First-principles data

Q: What does HSE06 give for the point defect Cr_La in A-La2O3?
A: The distance between Cr and its nearest neighbor O in the +3 charge state is 1.62 angstrom, the displacement of Cr from the lattice site in charge state +3 is 0.73 angstrom, the distance between Cr and its nearest neighbor O in the +2 charge state is 1.66 angstrom, the displacement of Cr from the lattice site in charge state +2 is 0.76 angstrom, the distance between Cr and its nearest neighbor O in the +1 charge state is 1.77 angstrom and the displacement of Cr from the lattice site in charge state +1 is 0.73 angstrom.

Task: estimate the B2GP-PLYP-D3(BJ)//ωB97X-D3(BJ) result for the gas-phase dissociative ionization e⁻ + GaMe(NMe2)2 → Ga(NMe2)2⁺ + CH3 + 2 e⁻ (remark: not checked against measurements).
Answer: thermodynamic energy threshold E_thr at 0 K 9.37 eV

Task: estimate the ωB97M-V//r²SCAN+rVV10 result for the reaction C-H* + RuO4 → C-(RuO4·H)* at a full inhibitor layer of HCOOH (bound by HCOOH + OH* → CHO2* + H2O; 1.4 per nm²), less one molecule per cell, on SiOCH, modeled as methylated amorphous SiO2 with 2.8 Si-CH3 and 1.4 OH per nm² (1.45 nm² surface unit cell) (remark: not checked against measurements; its electronic state is in doubt; one patch of a glass that a learned potential made; the slab may have a lower form).
Answer: apparent barrier (transition state vs. separated reactants) 0.79 eV, Ea from the adsorbed state 1.35 eV and ETS(inhibited) − ETS(uninhibited), each at its best site 0.00 eV

Q: What does RPBE give for the C49 ZrSi2(001)/F/C49 ZrSi2(001) junction with 7.3 F atoms/nm² (layers listed bottom to top, close-packed directions aligned) (remark: the same calculation in r2SCAN missed its lab check; an idealized interface; the parted faces rebuild; a lower structure may exist)?
A: The W_sep,min is 0.56 J m⁻².